Li3BaSr2P3 (R32) was studied in LDA (remark: doubtful: it includes the strain energy of another functional's geometry), where its ΔH_mix relative to LiSrP (P-6m2) and LiBaP (P-6m2) equals 8.773 meV atom⁻¹.